Calculations on gaseous V(C8H11)2 (C8H11 has SMILES CC1(C)C=C[CH-]C=C1) (from the crystal, s.g. P21/c, 4 f.u./primitive cell) with rev-vdW-DF2 yield a dipole moment of 0.19 D and a mean V-C bond length of 2.195 Å.

With HISS, we obtain for Ru at the Cd position in CdTe (cadmium(II) telluride) (μ_tot(q = 0) = 4 μB, μ_tot(q = -1) = 3 μB) (remark: such values missed their lab check) a vertical emission energy if radiative (electron capture at charge 0) of 0.39 eV, a vertical photoionization energy (electron release from charge -1) of 0.67 eV, a vertical emission energy if radiative (hole capture at charge -1) of 1.18 eV and a vertical photoionization energy (hole release from charge 0) of 1.46 eV.